Compound & Symmetry & System & Method & Remark & Theoretical electronic band gap [eV] \\
\hline
Mg₃Cu₄Al & P4/mmm, #123 & with the lattice vectors of Mg₃Rh₄Al & BLYP & - & 0.0 \\
ScPt₂Zn₃ & P6/mmm, #191 & (0001) plane strained biaxially by -0.5% & N12 & - & 0.0 \\
CdY₂O₄ & Cmcm, #63 & - & LDA & - & 2.7 \\
KZnAs & P4/nmm & - & r²SCAN0 & - & 1.7 \\
BeCdSe₂ & Cm, #8 & pressurized to 0.5 GPa & HSE12 & - & 2.8 \\
W3VCN & Imm2 & - & HSE06 & - & 0.0 \\
Pb₂GeSe₂Te & P3m1, #156 & with the lattice vectors of Pb₂SnSe₂Te & HSE06 & - & 1.1 \\
ScGaN2 & P4mm & on the lattice of ScAlN2 & HSE06 & - & 1.4 \\
NiCu₂ & I4/mmm, #139 & - & HSEsol & - & 0.0 \\
In₂GaP₃ & I4̄m2, #119 & - & HSE06 & - & 1.6 \\
FeNiAs & P6̄2m, #189 & - & HSE06 & not the ground state & 0.0 \\
Cd4TeSe3 & P-43m & - & HSE06 & - & 1.4 \\
ordered Ga₀.₂Al₀.₈N & Imm2, #44 & uniaxially strained by +0.5% along [100] & r²SCANh & - & 4.5 \\
In₃Al₃P₅Bi & Cm, #8 & - & HSEsol & - & 1.1 \\
PbTi₂O₅ & Pmmn, #59 & with the lattice vectors of CaTi₂O₅ & AM05+U & - & 2.8 \\
Hf₂SiPTe₂ & P4̄m2, #115 & - & r²SCAN+D3(BJ) & - & 0.0 \\
LiClF₂ & P6₃/mmc, #194 & - & DD-r²SCANH & - & 5.9 \\
NaZn2AlTe4 & I-42m & - & HSE06 & - & 2.1 \\
Ba₂Au₂Zn & Immm, #71 & with the lattice vectors of Ba₂Rh₂Zn & WC & - & 0.0 \\
TaGa₂Al & I4̄m2, #119 & - & HSE06 & - & 0.0 \\
TiSn₃SSe₇ & P3m1, #156 & - & LDA & - & 0.0 \\
CuIr3 & Cmmm & -2.4% uniaxial strain along [100] & r2SCAN & - & 0.0 \\
K2PbSnBi2 & P3m1 & - & PBEsol+D3(BJ) & - & 0.0 \\
ordered InP₀.₂₅Sb₀.₇₅ & R3m, #160 & under biaxial strain of -4.5% in the (0001) plane, other dimensions fixed & HSE06 & - & 0.0 \\
LuAlWO₆ & P312, #149 & with the lattice vectors of LaAlWO₆ & HSE06 & - & 4.5 \\
ordered LiSe₀.₇₅S₀.₂₅ & P3m1, #156 & - & HSE06 & - & 1.3 \\
P₂S & P2₁/m, #11 & - & r²SCAN+rVV10 & - & 0.5 \\
NaScSeTe & R3m & - & revPBE0 & - & 2.3 \\
SrH₂S₂ & P3̄m1, #164 & - & HSE06+D3(BJ) & - & 4.4 \\
Ti₂Cd & Fmmm, #69 & - & HSE06 & - & 0.0 \\
La₅YO₉ & P31m, #157 & - & HSE06 & - & 5.3 \\
KCuCl₂ & R3̄m, #166 & - & HSE06 & - & 4.8 \\